Calculated properties

formula  space group  system  theory  remark  result
wurtzite AlN  -  Ge-S pair (Ge_Al–S_N), charge +1, spin 1/2, about Cs symmetry, nucleus: Al with 4 N at 1.87 to 1.90 Å, 3.21 Å from the atom with the most spin, mean of 2 alike  HSE06  this charge is never the stable one  ²⁷Al CQ -1.79 MHz; asymmetry of the EFG tensor 0.52; spin density integrated over the atom's Voronoi cell 0.009 electrons; Ns↑ − Ns↓ in the atom's PAW sphere 0.001 electrons; l = 1 component of the spin population in the atom's PAW sphere 0.002 electrons; d-orbital spin population in the atom's PAW sphere 0.002 electrons
alpha-Al2O3  R-3c  C on O's site next to C on O's site, charge +1, spin 1/2, about C1 symmetry, nucleus: Al with 5 O at 1.83 to 2.06 Å and 1 C at 2.09 Å, 2.09 Å from the atom with the most spin  DD-PBE0 on HSE06 geometries  -  ²⁷Al CQ -6.89 MHz; spin density integrated over the atom's Voronoi cell 0.062 electrons